Calculated properties

r²SCAN+U+rVV10 predicts that monoclinic VInF3 [C2/m, #12] has a me*[010] of 0.36 mₑ, an electron effective mass along a direction 7° from [10−1] of 2.0 mₑ and an electron effective mass along a direction 13° from [101] of 3.5 mₑ.
r²SCAN+rVV10 predicts that monoclinic LiCs2Cl3 [C2/c, #15] has a me*[010] of 0.41 mₑ, an electron mass in a direction 3° away from the perpendicular to the b–c plane of 0.42 mₑ and an electron effective mass at 3° from the c axis of 0.47 mₑ.
r²SCAN+rVV10 predicts that monoclinic Tl3Na2KCl6 [C2/m, #12] has a me*[010] of 0.62 mₑ, a me*[001] of 0.78 mₑ and an effective electron mass along a* of 3.4 mₑ.
r²SCAN+rVV10 predicts that triclinic C11H11BrN2O2S [P-1, #2] has an electron effective mass along a direction 19° from [1−11] of 3.0 mₑ, an electron effective mass along a direction 20° from [10−1] of 7.8 mₑ and an electron effective mass along a direction 17° from [111] of 20 mₑ.
DFT-r2SCAN gives orthorhombic TcCeH4 [Ama2, #40] a me*[001] of 0.26 mₑ and an effective mass of electrons along the crystallographic a axis of 6.2 mₑ.
r²SCAN+rVV10 gives orthorhombic CuLa2RbSe4 [Cmcm, #63] an effective mass of electrons along the crystallographic a axis of 0.39 mₑ, a me*[010] of 0.95 mₑ and a me*[001] of 2.3 mₑ.
DFT-r2SCAN gives rhombohedral TlBS2 [R-3m, #166] an effective mass of conduction electrons within the a–b plane of 1.6 mₑ and a me*[001] of 0.81 mₑ.
r²SCAN+rVV10 predicts that monoclinic Ba4SbTe2I [P2/m, #10] has a me*[010] of 0.28 mₑ, a conduction-band effective mass along the [101] axis of 0.29 mₑ and a conduction-band effective mass along the [10−1] axis of 1.5 mₑ.
r²SCAN+rVV10 gives monoclinic GdNO5H2 [P2_1, #4] a me*[010] of 4.3 mₑ.
DFT-r2SCAN predicts that orthorhombic AgRb3F4 [Pmn2_1, #31] has an effective mass of electrons along the crystallographic a axis of 0.57 mₑ, a me*[001] of 0.59 mₑ and a me*[010] of 0.59 mₑ.
DFT-r2SCAN gives Hf2(AsO4)2(SO4) [Cc] an electron effective mass at 7° from the c axis of 1.2 mₑ, a me*[010] of 1.4 mₑ and an electron mass in a direction 7° away from the perpendicular to the b–c plane of 2.4 mₑ.
r²SCAN+rVV10 gives monoclinic Np2Tl3RbSe6 [C2/m, #12] a me*[010] of 7.2 mₑ and an electron effective mass along a direction 3° from [100] of 26 mₑ.
DFT-r2SCAN gives h-InTbO3 an effective mass of conduction electrons within the a–b plane of 0.39 mₑ and a me*[001] of 0.41 mₑ.
r²SCAN+U predicts that monoclinic InFe4BaO7 [P2_1, #4] has a me* at 11° from the ab-plane normal of 0.39 mₑ, a me*[010] of 0.40 mₑ and an electron effective mass along a direction 11° from [100] of 0.42 mₑ.
r²SCAN+U predicts that rhombohedral U3CoCs2O12 [R-3m, #166] has an effective mass of conduction electrons within the a–b plane of 18 mₑ.
r²SCAN+rVV10 gives monoclinic CH5ClN6 [P2_1/c, #14] an electron effective mass along a direction 16° from [101] of 1.5 mₑ and an electron effective mass along a direction 3° from [10−1] of 6.0 mₑ.
r²SCAN+rVV10 gives triclinic C15H12N2OS [P-1, #2] an electron effective mass at 9° from the b axis of 5.7 mₑ, an electron mass in a direction 10° away from the perpendicular to the b–c plane of 13 mₑ and a me* at 7° from the ab-plane normal of 25 mₑ.
r²SCAN+U gives orthorhombic Cr2LaSr3O8 [Amm2, #38] a me*[010] of 1.5 mₑ and an effective mass of electrons along the crystallographic a axis of 1.5 mₑ.
r²SCAN+rVV10 gives triclinic C34H26F2N10O4Pd [P-1, #2] an electron effective mass at 14° from the normal to the ac plane of 4.4 mₑ and an electron effective mass at 10° from the c axis of 23 mₑ.
r²SCAN+rVV10 predicts that monoclinic C8H4KNO2 [P2_1/c, #14] has an effective mass of electrons along the crystallographic a axis of 2.7 mₑ and a me*[010] of 12 mₑ.
DFT-r2SCAN gives orthorhombic ZrRb2H6 [Ama2, #40] a me*[010] of 1.1 mₑ, an effective mass of electrons along the crystallographic a axis of 1.3 mₑ and a me*[001] of 3.5 mₑ.
DFT-r2SCAN gives CuGaO2 [Pna21] a me*[010] of 0.44 mₑ, a me*[001] of 1.2 mₑ and an effective mass of electrons along the crystallographic a axis of 1.2 mₑ.
DFT-r2SCAN gives orthorhombic ZrCdTlF7 [Cmcm, #63] a me*[001] of 0.79 mₑ, an effective mass of electrons along the crystallographic a axis of 1.2 mₑ and a me*[010] of 1.2 mₑ.
r²SCAN+rVV10 predicts that monoclinic YPr2Rb3Se6 [C2/m, #12] has a me*[010] of 0.48 mₑ, an effective mass of electrons along the crystallographic a axis of 0.49 mₑ and an effective mass of electrons along the ab-plane normal of 0.72 mₑ.